DFT results

formula & case & theory & remark & isotropic ¹¹B hyperfine coupling constant [MHz] & ¹¹B anisotropic hyperfine constant b (A∥ = a + 2b) [MHz] \\
\hline
c-BN & B vacancy defect, charge 0, spin 3/2, about Td symmetry, nucleus: B with 4 N at 1.56 Å, 2.97 Å from the atom with the most spin, mean of 6 alike & DFT-HSE06 & in a test radical the isotropic part was over 25% off the all-electron value & -0.34 & 0.37 \\